Calculated properties

Compound  Space group  Theory  K_0 [GPa]
monoclinic S5Sc3Tl  P21/m, #11  r2SCAN+rVV10  42